- trigonal Al₃GaB₂N₆ in #156: PBE hole effective mass (harmonic mean over directions) 0.715 m_e
- rhombohedral Al₄P₃As in #160, strained +6.75% in shear between [11̄00] and [0001]: r2SCAN+D3(BJ) hole effective mass (harmonic mean over directions) 0.357 m_e, total energy per atom referenced to zero strain 13.78 meV per atom, shear stress σs 3.202 GPa